Computed values

Crystal & System & Functional & Remark & Result \\
\hline
otherwise hydrogen-saturated 2×1 germanium (001) surface & band of the rock of BH2 bonded to two Ge (mixed with the twist of BH2 bonded to two Ge; one mode per cell) at the reacting site after the step B2H6(g) → BH3* + BH3(g) (at the two atoms of one dimer (bare Ge and bare Ge)), in-plane cell area of 2.6 nm² & DFT-PBEsol & the product may have lower forms & harm. freq. 564 cm-1 \\
HF-induced Ge–O bond scission in GeF₃-OSi(OH)₃ (a cluster representing germanium silicate) in water & associative pathway, 3 additional explicit waters, etchant concentration 1 mol/L & r²SCAN-D4/SMD//B3LYP-D4 & this method missed its lab check & Gibbs free energy of the reactant complex relative to the separated reactants at 25 °C 12.7 kJ mol⁻¹; Gibbs free energy of the first intermediate (adduct) relative to the separated reactants at 25 °C -17.3 kJ mol⁻¹; ΔG(TS2, Ge–F formation + H transfer) vs. separated reactants at 25 °C -13.5 kJ mol⁻¹; ΔG of the second intermediate vs. separated reactants (adduct, 25 °C) -57.2 kJ mol⁻¹; free energy of adduct intermediate IM3 with respect to the isolated reactants at 25 °C -65.8 kJ mol⁻¹; G_TS4 − ΣG(isolated reactants) at 25 °C (cleavage of the Ge–O bond and transfer of H) -21.7 kJ mol⁻¹ \\
a 3-atom Pd cluster on hydroxylated monoclinic HfO2(-111), with 2.3 terminal OH and 2.3 bridging OH per nm² & lowest form found, unreacted with the surface & rev-vdW-DF2 & the same calculation in r2SCAN+rVV10 missed its lab check & E_b = [n E_adatom/slab − E_cluster/slab − (n − 1) E_slab]/n -0.17 eV; adatom detachment energy (one atom, final state an isolated adatom) -0.16 eV; formation energy per atom relative to the bulk metal 1.82 eV; per-atom atomization energy of the supported cluster, to free atoms and the bare surface 2.20 eV \\
nitrogen vacancy near the interface of (0001)-oriented GaN with Al₂SiO₅ & GaN (000-1) N-face against Al₂SiO₅, interface 2, 0.8 Å into GaN, site bonded to 3 Ga + 1 Si & hybrid DFT (HSE06) & one site in one model & total spin magnetization in charge state -1 0.00 μ_B; minimum cross-vacancy Si-Ga distance, q = -1 2.69 Å \\